Computed values

Formula & Space group & Case & Functional & Remark & Result \\
\hline
Al9 Ru2 & P2$_{1}$/c & - & DFT-PBE & - & density of states within about 0.4 eV of the Fermi level 0.377 states/eV per atom; shear modulus (Hill average) 47.86 GPa; Young's modulus (Hill average) 123.6 GPa \\
Mo1 S8 V1 W2 & Pmm2 & +2% strain along [001], no Poisson relaxation & PBE+D3(BJ) & - & density of states within about 0.4 eV of the Fermi level 0.240 states/eV per atom; energy relative to the unstrained cell 4.458 meV/atom; uniaxial stress, positive in tension 4.374 GPa \\
Co3 Ni1 Si8 & Cmmm & - & revTPSS & - & density of states within about 0.4 eV of the Fermi level 0.254 states/eV per atom \\
In1 La2 Ru6 Si3 & Pmm2 & uniaxial strain ε = +3% along [001] & DFT-PBE & - & density of states within about 0.4 eV of the Fermi level 0.802 states/eV per atom \\
C8 Ta7 Zr1 & P2/m & - & rSCAN & - & density of states within about 0.4 eV of the Fermi level 0.302 states/eV per atom \\
Nb1 S3 Se5 W3 & Cm & uniaxial strain ε = -0.5% along [001] & PBE+D3(BJ) & doubtful & density of states within about 0.4 eV of the Fermi level 0.269 states/eV per atom \\
C2 Si1 & P3m1 & - & DFT-PBE & - & density of states within about 0.4 eV of the Fermi level 0.128 states/eV per atom \\
Pd & - & - & WC & doubtful & density of states within about 0.4 eV of the Fermi level 1.617 states/eV per atom \\